Simulation summary

At the PBEsol+D3(BJ) level, the (010) surface of BiSeCl (Pnma) (6.2 Å film) shows an ionization energy of 5.5 eV. According to PET-OMat-S+D3(BJ) (machine-learned potential), a 2D sheet of monoclinic ordered Mg0.5Cd0.5I2 (C2/m) (1-layer) has a cleavage energy of 0.2 J/m2. At the rVV10 level, a 2D sheet of orthorhombic tin monoxide (Pmn2_1) (1-layer) shows an electron affinity of 3.0 eV. In experiments on SnO (P4/nmm), the electron affinity is 3.8 eV (printed film about 4 nm thick, UPS). At the PBE0@PBE level, the (100) surface of SiGe (I-4m2) (3.9 Å film, hydrogen-capped) shows a calculated band gap of 3.5 eV. Experimentally, Si0.5Ge0.5 (alloy, amorphous) has an optical gap of 1.43 eV (film, hydrogenated a-Si,Ge:H, about 50 at.% Ge, magnetron sputtered, Tauc plot). According to PBE, a (10-10)-oriented surface of trigonal HfTi2N3 (P-3m1) (5.4 Å thick film) has a surface energy of 2.6 J/m2. At the LDA level, neutral H at an interstitial site in monoclinic Zn3Al2SnO8 (Cm) (28 atoms per supercell) shows a calculated widest gap near the Fermi level of 1.312 eV and a calculated gap between filled and empty levels of 0.000 eV. At the PBE level, the (0001) surface of CoTiO3 (R-3) (4.7 Å film) shows a work function of 5.3 eV. According to LDA, the neutral Co vacancy (site 1 of 2) in orthorhombic Co3NiSi8 (Pmmm) (24-atom supercell, referenced to the pure elements) (remark: doubtful: it includes the strain energy of another functional's geometry) has a formation energy of 3.0 eV. According to PBEsol, neutral antisite Rh on the Ru sublattice in tetragonal RuRhAl2 (P4/mmm) (32 atoms per supercell) (remark: doubtful) has a density of states within about 0.4 eV of the Fermi level of 0.342 states/eV per atom. According to r2SCAN, a (11-20)-oriented surface of rhombohedral Hg2AsI (R3m) (4.4 Å thick film) has an ionization energy of 5.8 eV. According to r2SCAN+D3(BJ), monoclinic TiSnSSe3 (Pm) has a volume of 24 Å³/atom. According to r2SCAN, monoclinic Hf2MnAs2 (Cm) has a calculated band gap of 0.0 eV.